Computed values

LAK ΔSCF on r2SCAN geometries run on InGaZnO4 with an amorphous structure, Zn atom (neighbours O at 1.97, 2.00 and 2.01 Å; H at 1.72 Å; nearest metal Zn at 2.77 Å; 1.72 Å from the defect) at interstitial H (charge -1; as H on metal; nearest metals Zn at 1.7 Å, Zn at 1.8 Å, Ga at 3.0 Å, Ga at 3.0 Å and Zn at 3.2 Å) (remark: not checked against measurements; a learned potential made the glass; usually not the lowest form at this charge; without the cell's charged background, about 0.2 eV higher per unit of positive charge) finished: Zn 2p XPS binding energy shift vs. the mean over Zn atoms in the defect-free film = -0.04 eV